Simulation summary

diamond cubic silicon, pair made of an Au substitutional and vanadium at an interstitial site, charge -1, spin 3/2, about C3v symmetry, nucleus: Si with 4 Si at 2.35 to 2.36 Å, 6.09 Å from the atom with the most spin, mean of 6 alike
functional: DD-PBE0 on HSE06 geometries
remark: sensitive to the k-mesh; the isotropic part lacks core polarization
isotropic ²⁹Si hyperfine coupling a: 2.72 MHz
axial ²⁹Si hyperfine coupling b (A∥ = a + 2b): 0.35 MHz

a-In–Ga–Zn–O with cation ratio In:Ga:Zn = 2:1:2, Ga atom (bonded to 5 O; 3.99 Å from the defect) at an O vacancy holding one H (charge +1; as H on metal; the missing O was bonded to 1 In and 3 Zn; nearest metals Zn at 1.9 Å, Zn at 2.3 Å, Zn at 2.5 Å, In at 2.8 Å and Zn at 3.8 Å)
functional: HSE06 on r²SCAN geometries
remark: such values missed their lab check; a learned potential made the glass; the sign means little, as η is near 1
quadrupole coupling C_Q of ⁷¹Ga: 16.6 MHz

a-In–Ga–Zn–O with cation ratio In:Ga:Zn = 1:1:2, H atom (of a hydroxyl; nearest O at 1.038 and 1.48 Å; its O has Ga at 1.90 Å (which has 4 O), In at 2.22 Å (6 O), In at 2.47 Å (6 O)) at interstitial H (charge -1; as a hydroxyl; nearest metals Ga at 2.3 Å, Ga at 2.4 Å, In at 2.8 Å, In at 2.8 Å and Zn at 2.9 Å)
functional: r2SCAN
remark: such values missed their lab check, which had only other elements; a learned potential made the glass; it may ionize in a larger cell; metals trap two of the electrons, and in HSE06 such forms are almost never as stable as charge +1; includes a lasting rearrangement of the glass
quadrupole coupling C_Q of ²H: 0.119 MHz
field-gradient asymmetry η: 0.23

C2H5 adsorbed on the MeCp-precovered Ru(0001) surface (1.9 MeCp/nm²), cell cross-section 1.59 nm^2
functional: rev-vdW-DF2
shortest bond from adsorbate C to surface Ru: 2.18 Å
shortest bond from adsorbate H to surface Ru: 1.93 Å
longest C-H bond length within the adsorbate: 1.17 Å
C-C bond length within the adsorbate: 1.54 Å

short-circuited TaC(111)/Ga0.67Sc0.33N(0001)/TaC(111) capacitor with a wurtzite film and C-terminated electrodes, 8 cation layers, ordered alloy whose minority cations form zigzag chains, rocksalt TaC pseudomorphic to the film, single ferroelectric domain, abrupt junctions
functional: RPBE on r²SCAN+rVV10 geometries
remark: not checked against measurements
out-of-plane electric field in the film (negative if it opposes the polarization): 1.6 MV/cm

hydroxyl-terminated monoclinic HfO2(-111) with 2.3 terminal and 2.3 bridged OH per nm², band of the Ru-O stretch of OH bonded to Hf and Ru (mixed with the bend of OH bonded to Hf and Ru; one mode per cell) at the reacting site after the step O-H* + Ru(EtCp)(dmpd) → O-Ru(EtCp)* + Hdmpd (dmpd = 2,4-dimethylpentadienyl), supercell cross-section 1.3 nm²
functional: r²SCAN+rVV10
remark: the product may have lower forms; less sure, as it couples to atoms that were held
share of the named motion in the band: 57 %

amorphous InGaZnO4 of low density (5.53 g/cm³), Ga atom (neighbours O at 1.83, 1.84 and 1.86 Å; H at 1.66 Å; nearest metal In at 3.02 Å; 1.66 Å from the defect) at an O vacancy holding one H (charge 0; as H on metal; the missing O was bonded to 2 In, 1 Ga and 1 Zn; nearest metals Ga at 1.8 Å, In at 2.0 Å, In at 2.5 Å, Zn at 2.6 Å and In at 3.2 Å)
functional: r2SCAN
remark: not checked against measurements; a learned potential made the glass; this method's Ga and In couplings were 30 to 70% too small in two measured radicals; the isotropic part lacks core polarization; this form is never the stable one in HSE06
isotropic ⁶⁹Ga hyperfine coupling: 201 MHz
principal ⁶⁹Ga hyperfine value (smallest in size): 187 MHz
principal ⁶⁹Ga hyperfine value (middle in size): 188 MHz
principal ⁶⁹Ga hyperfine value (largest in size): 228 MHz

SiO2 (amorphous, low density), reaction Si-O + H2 → Si-H + H-O of one molecule with one Si-O bond, pre-reaction complex at a representative 1.62 Å Si–O bond, attacked Si coordinated by 4 O, leaving O by 2 Si at 129° to that bond
functional: r²SCAN+rVV10
remark: the glass is a bond-switching model
distance from the attacked Si to the leaving O: 1.62 Å
distance from the attacked Si to the molecule's attacking H: 4.30 Å
distance from the molecule's attacking H to the transferred H: 0.75 Å
distance from the leaving O to the transferred H: 3.21 Å

2H-MoTe2 (P63/mmc) with a substitutional Br_Te density of 5.4×10²⁰ cm⁻³ (2.08% of the Te sublattice), bulk layered crystal, periodic array of neutral dopants, at the undoped r2SCAN+rVV10 lattice, site symmetry m
functional: r²SCAN+rVV10
remark: not checked against measurements; another form is close in energy, and other methods may prefer it
mean linear lattice strain if the cell were freed: -0.016 %
lattice strain along c if the cell were freed: -0.096 %
lattice strain perpendicular to c if the cell were freed: 0.024 %
linear lattice strain per dopant density: -0.30 Å³
calculated change in the band gap from the dopants' lattice strain alone: -0.006 eV

amorphous Ta2O5 with 4.7 OH per nm², Hf atom (in C6H16HfN2; bonded to 2 N, and to 3 O of the surface) of the adsorbed product of the step O-H* + O-Hf(NEtMe)3* → (O)2Hf(NEtMe)2* + HNEtMe (earlier: Hf(NEtMe)4 binds at O-H and loses NEtMe as HNEtMe), coverage 0.79 per nm²
functional: r²SCAN ΔSCF on r²SCAN+rVV10 geometries
remark: not checked against measurements; one small patch, and a learned potential made the glass; the surface is metastable, as it has a lower form; the product may have lower forms; less sure for a transition metal in a compound
core-level Hf 4f7/2 binding-energy shift (relative to Hf bonded to 4 N in gaseous Hf(NEtMe)4): 0.28 eV
initial-state part of the Hf 4f7/2 shift (relative to Hf bonded to 4 N in gaseous Hf(NEtMe)4): 0.96 eV
final-state (screening) part of the Hf 4f7/2 shift (relative to Hf bonded to 4 N in gaseous Hf(NEtMe)4): -0.68 eV

P21/c monoclinic phase of ZrO2 with Zn dopants on 6.25% of cation sites and Mo co-dopants on 6.25%, fully relaxed, single Zr28Zn2Mo2O64 SQS
functional: LDA
mean static permittivity (at fixed strain): 21.5
lowest principal static permittivity (at fixed strain): 17.5
middle principal static permittivity (at fixed strain): 22.7
highest principal static permittivity (at fixed strain): 24.3

bond scission in CHCN* to give CH* and CN* on NiSi(010) with a mixed Ni–Si termination (axis convention b < a < c)
functional: rev-vdW-DF2
C-C distance in the transition state (breaking bond): 1.93 Å
magnitude of the transition state's imaginary frequency (rigid slab): 334 cm-1
net Bader charge on the adsorbate in the transition state: -2.17 e
zero-point correction to the forward barrier: -0.06 eV

gaseous Rh(acac)3, name: tris(acetylacetonato)rhodium
functional: G0W0@ωB97X-D3(BJ)//ωB97X-D3(BJ)
remark: not checked against measurements
binding energy of occupied level 19 (counted from the highest, with levels of like energy grouped): 16.3 eV
binding energy of occupied level 20 (counted from the highest, with levels of like energy grouped): 17.2 eV
binding energy of occupied level 21 (counted from the highest, with levels of like energy grouped): 17.9 eV
binding energy of occupied level 22 (counted from the highest, with levels of like energy grouped): 19.0 eV
binding energy of occupied level 23 (counted from the highest, with levels of like energy grouped): 22.3 eV
binding energy of occupied level 24 (counted from the highest, with levels of like energy grouped): 23.7 eV

0.5 ML O(3-fold hollow)/W(110)-(2×1), Cl atom (in Cl3Hf; bonded to Hf, and to 2 W of the surface) of the adsorbed product of the step HfCl4 → HfCl3* + Cl*, adsorption density 0.88 nm⁻²
functional: r²SCAN ΔSCF on r²SCAN+rVV10 geometries
remark: its lab check passed, but had no case like this; the product may have lower forms
core-level Cl 2p3/2 binding energy (from the Fermi level, calibrated to one measured line): 198.96 eV

(0001) surface of β-Si3N4 bearing 6.0 NH2 and 6.0 NH per square nanometer, band of the antisymmetric N-H stretch of weakly hydrogen-bonded NH2 bonded to Si (one mode per cell) at the reacting site after the step N-H* + N-HfCl3* → (N)2HfCl2* + HCl (earlier: HfCl4 binds at N-H and loses Cl as HCl), supercell cross-section 1.5 nm²
functional: PBEsol
remark: not checked against measurements; another conformer than in r2SCAN+rVV10; the product may have lower forms; rough, from few k-points
infrared intensity (per cell, summed over both in-plane directions): 62 km/mol

reaction Rh(EtCp)(chd)* → Rh(cyclo[CH2CHCHCHCHCH])(EtCp)* + H* on Rh(111), chd: 1,3-cyclohexadiene
functional: harmonic transition-state theory on r²SCAN+rVV10//rev-vdW-DF2
remark: the same calculation in rev-vdW-DF2 missed its lab check on barriers; an adsorbate's ring lies on the surface, and has nearly left its metal; the slab's lower magnetic state isn't used
log10 of the backward rate constant in s⁻¹ (300 °C, per site at unit coverages): -16.3

[Ce(C3H6NO2)(H2O)6]2+ in water, distorted dodecahedral, doublet, ligand bound by 2 carboxyl O; ligand, in any protonation state: β-alaninate
functional: B3LYP-D4/C-PCM with no outer waters
highest harmonic wavenumber: 3838 cm-1

[WO(C2H4NO2)(OH)2(H2O)](aq), distorted octahedral, doublet, ligand bound by 1 amine N and 1 carboxyl O; ligand, in any protonation state: glycinate
functional: ωB97M-V/SMD//B3LYP-D4 with no outer waters
Wiberg bond order from W to the ligand's carboxyl O: 0.47
Wiberg bond order from W to the ligand's amine N: 0.26
Wiberg bond order from W to oxo: 1.74
lowest Wiberg bond order from W to hydroxide: 0.75
highest Wiberg bond order from W to hydroxide: 0.80
Wiberg bond order from W to water: 0.32

transition state in the aqueous cleavage of the Sn-O bond of Sn(OH)3-OIn(OH)2(H2O) (a cluster model of an oxide of In, Ga, Zn or Sn, such as IGZO or ITO) by acid hydrolysis with H3O⁺, 3 further explicit waters, etchant at 1 mol/L, hydrolysis; at this point: Sn-O breaks and H transfer
functional: ωB97M-V/SMD//B3LYP-D4
Sn-O Wiberg bond order (bond to the leaving group): 0.05
intrinsic atomic orbital charge on the central Sn: 1.99 e
intrinsic atomic orbital charge on the leaving O: -0.88 e

SiHCl3* → SiCl3* + H* elementary reaction on Si-terminated ZrSi2 ((021) facet, axes c < a < b)
functional: harmonic transition-state theory on r²SCAN+rVV10//rev-vdW-DF2
remark: the same calculation in rev-vdW-DF2 missed its lab check on barriers
log10 of the forward rate constant in s⁻¹ (200 °C): 10.1
log10 of the forward rate constant in s⁻¹ (300 °C): 10.4
log10 of the forward rate constant in s⁻¹ (400 °C): 10.6
log10 of the backward rate constant in s⁻¹ (300 °C, per site at unit coverages): -1.8
log10 of the reaction probability per collision from the gas (300 °C): -2.4

titanium disilicide [Cmcm, no. 63], Sn replacing Ti, chemical-potential range limited by precipitation of the pure elements or by vacancies forming spontaneously, without other compounds as competing phases
functional: PBEsol on r²SCAN geometries
remark: not checked against measurements
solution energy (Ti-rich, Sn from bulk Sn): 6.13 eV
solution energy (Si-rich, Sn from bulk Sn): 4.11 eV

monoclinic zirconium dioxide [P21/c, no. 14], pair made of C replacing O and F replacing O, charge 0, spin 1/2, on the O site with 4 Zr at a mean 2.21 Å and the O site with 3 Zr at a mean 2.09 Å, about C1 symmetry, nucleus: Zr with 5 O at 2.09 to 2.17 Å, 1 F at 2.22 Å and 1 C at 2.24 Å, 2.24 Å from the atom with the most spin
functional: HSE06
remark: this charge is never the stable one; the isotropic part is numerically unsure by about 3 MHz; the isotropic part lacks core polarization
principal ⁹¹Zr hyperfine value (smallest in size): -42.8 MHz
principal ⁹¹Zr hyperfine value (middle in size): -45.1 MHz
principal ⁹¹Zr hyperfine value (largest in size): -82.0 MHz

entrance-channel complex of the gas-phase Pt(CH3)2(CO)2 + OH → Pt(CH2)(CH3)(CO)2 + H2O abstraction, in the doublet electronic state
functional: ωB97M-V//ωB97X-D3(BJ)
remark: not checked against measurements
enthalpy at 298 K relative to the separated reactants: -50.5 kJ/mol

Ga2O3 in the amorphous phase, Ga atom (bonded to 5 O; 3.23 Å from the defect) at an O vacancy (charge +2; the missing O was bonded to 3 Ga; nearest metals Ga at 2.1 Å, Ga at 2.1 Å, Ga at 2.2 Å, Ga at 3.1 Å and Ga at 3.1 Å)
functional: r2SCAN
remark: not checked against measurements; a learned potential made the glass; without the cell's charged background, about 0.2 eV higher per unit of positive charge; with the core hole its sign may differ
initial-state Ga 1s binding-energy shift (relative to its element's mean in the defect-free film): -0.03 eV
initial-state Ga 1s binding-energy shift (relative to the same atom without the defect): 0.25 eV